First-principles data

According to r²SCAN, CrB-type nickel monoboride(111) surface (remark: on (111), next to B and Ni, at a higher saddle than the lowest, with the bond at 1.85 Å) has a r2SCAN transition-state energy for N₂ dissociation of 1.869 eV.
At the r²SCAN level, the (110) surface of La3MgO [Pm-3m] shows a surface energy σ of 1.07 J/m².
At the r²SCAN+rVV10 level, BaN2 [C2/c] shows a net spin moment of 0.00 μ_B/atom.
According to r²SCAN, RbGdHgSe₃ (rubidium gadolinium mercury selenide) [Cmcm] has a shear modulus of 15 GPa and an elastic modulus (E) of 36 GPa.
According to r²SCAN, Zr₅Ge₃C [P6₃/mcm] has an E_surf for the lowest-energy termination of the most easily formed face of 1.74 J/m² and a work function ϕ of the energetically favoured termination of the easiest-to-form crystal face of 4.34 eV.
According to HSE06, Cd3BeS4 [I-42m] has a V/N of 22.1 Å3/atom.
According to the study of doping limits (r²SCAN+rVV10, against HSE06's band edges), AgZn₂InS₄ (silver zinc indium sulfide) [I-4] has an E_F − E_V at the p-type doping limit of 0.68 eV and an n-type doping limit below the CBM of 0.485 eV.
At the r²SCAN level, Ga₂TeSe₄(101) surface [I4/m] shows a surface energy σ of 0.33 J/m².
According to r²SCAN+rVV10, Cu₂MnTe₃ (copper manganese telluride) [P2₁/m] has an E_exf of 22.3 meV/Å² and an E_exf (no vdW term) of 6.16 meV/Å².
According to HSE06, Sm₂C₂Te [C2/m] (remark: 4f levels left out) has a theoretical VBM–CBM gap of 0.00 eV.
At the r²SCAN+rVV10 level, LiSrP (lithium strontium phosphide) [P6₃/mmc] shows a net spin moment of 0.00 μ_B/atom.
At the r²SCAN level, a neutral O vacancy in KBePO4 [Pna21] shows a total magnetic moment change ΔM upon vacancy formation of 0.00 μB.
At the r²SCAN level, K3Ta4O12 [Im-3m] (remark: the magnetic order is undecided) shows a net spin moment of 0.05 μ_B/atom.
At the r²SCAN level, the (0001) facet of La₅Ge₃ (lanthanum germanide) [P6₃/mcm] shows a H adsorption energy (r2SCAN) of -1.077 eV, a r2SCAN E_ad(CO) of -2.38 eV and a r²SCAN adsorption energy difference ΔE_H − ΔE_CO of 1.30 eV.
According to r²SCAN, Zr4BN3 [Cmcm] has an E_f of -1.65 eV per atom.
According to r²SCAN, RbAgZrS₃ (rubidium silver zirconium sulfide) [Cmcm] has a net spin moment of 0.00 μ_B/atom.
At the r²SCAN level, Sc₂Ir₅BeB₂ (scandium iridium beryllium boride) [P4/mbm] shows a shear modulus of 132 GPa and an elastic modulus (E) of 337 GPa.
According to r²SCAN+rVV10, the (10-17) facet of Sr₂Te (strontium telluride) [R-3m] has a surface energy σ of 0.50 J/m².
At the r²SCAN level, Fe₃GaSn₂ intermetallic [P6/mmm] shows a maximum local moment m_max of 2.47 μB, a saturation magnetisation μ_0M_s of 0.00 T, a magnitude of the spin polarisation P at the Fermi energy of 0.00 % and a FM stabilisation energy against the most favourable competing order of -16 meV per magnetic atom.
According to r²SCAN+rVV10, TiMnAs [P-62m] has a bulk modulus of 124 GPa.
According to r²SCAN, a neutral La vacancy in LaRuGeH [P4/nmm] (La-rich) has a formation energy E_f of 4.87 eV.
At the r²SCAN level, CuPt₃(SO₄)₄ [P-1] shows a density of 5.00 g/cm³, a decomposition energy ΔE_d (compound minus competing phases) of 22 meV per atom and a crystal binding energy relative to isolated atoms of 4.25 eV per atom.
At the r²SCAN level, Cr3Ni7 [C2/m] shows a maximum local moment m_max of 2.54 μB, a saturation magnetisation μ_0M_s of 0.00 T, a magnitude of the spin polarisation P at the Fermi energy of 0.00 % and a FM stabilisation energy against the most favourable competing order of -139 meV per magnetic atom.
According to r²SCAN, the (01-15) facet of Y₂Al₃Si (yttrium aluminum silicide) [R-3m] has a surface energy σ of 1.28 J/m².